Simulation summary

- gaseous Hf(NHtBu)(OMe)3, name: (tert-butylamido)trimethoxohafnium: ωB97X-D3(BJ) zero-point vibrational energy 7.139 eV
- gaseous Mg(SiMe3)Cl, name: chloro(trimethylsilyl)magnesium: ωB97X-D3(BJ) zero-point vibrational energy 3.085 eV
- gaseous BBr3(NHMe2)⁺, doublet, cation of: tribromo(dimethylamine)boron: ωB97X-D3(BJ) zero-point vibrational energy 2.838 eV
- gaseous SbMe2(OiPr), name: isopropoxodimethylantimony: ωB97X-D3(BJ) zero-point vibrational energy 4.666 eV
- gaseous Cu(thd)2⁻, singlet, anion of: bis(2,2,6,6-tetramethyl-3,5-heptanedionato)copper: ωB97X-D3(BJ) zero-point vibrational energy 15.354 eV
- gaseous ZrH(iPr)3⁻, doublet, rearranged, anion of: hydridotriisopropylzirconium: ωB97X-D3(BJ) zero-point vibrational energy 7.574 eV
- gaseous Hf(NMe2)3(OSiH3)⁺, doublet, cation of: tris(dimethylamido)(siloxo)hafnium: ωB97X-D3(BJ) zero-point vibrational energy 7.471 eV
- gaseous MnCp(CO)2(PH3), name: dicarbonyl(cyclopentadienyl)(phosphine)manganese: ωB97X-D3(BJ) zero-point vibrational energy 3.610 eV
- gaseous Hf(OMe)4(py)⁺, doublet, cation of: tetramethoxo(pyridine)hafnium: ωB97X-D3(BJ) zero-point vibrational energy 6.976 eV
- gaseous Fe(CO)4(N2), name: tetracarbonyl(dinitrogen)iron: ωB97X-D3(BJ) zero-point vibrational energy 1.163 eV
- gaseous Te(OH)(OtBu)⁻, doublet, anion of: (tert-butoxo)(hydroxo)tellurium: ωB97X-D3(BJ) zero-point vibrational energy 3.727 eV
- gaseous Y(iPr-fmd)3, name: tris(N,N'-diisopropylformamidinato)yttrium: ωB97X-D3(BJ) zero-point vibrational energy 17.738 eV
- gaseous BMe2(hfac)⁻, doublet, anion of: (hexafluoroacetylacetonato)dimethylborane: ωB97X-D3(BJ) zero-point vibrational energy 3.928 eV
- gaseous MgCp(SiH3), name: (cyclopentadienyl)(silyl)magnesium: ωB97X-D3(BJ) zero-point vibrational energy 2.964 eV
- gaseous ScCl2(NHtBu)⁺, doublet, rearranged, cation of: (tert-butylamido)dichloroscandium: ωB97X-D3(BJ) zero-point vibrational energy 3.809 eV
- gaseous CrO2(OiPr)2⁻, doublet, anion of: diisopropoxodioxochromium: ωB97X-D3(BJ) zero-point vibrational energy 5.535 eV